* muriate of potash (KCl), (001) face, 12.4 Å thick film: DFT (LDA) electron affinity (EA) 1.4 eV; vs experiment: KCl (Fm-3m): electron affinity 0.413 eV
* Hf2ZrS6 [C2/m], sheet, 2 layers: PET-OMAD-S+D3(BJ) (machine-learned potential) energy of cleavage 0.7 J/m^2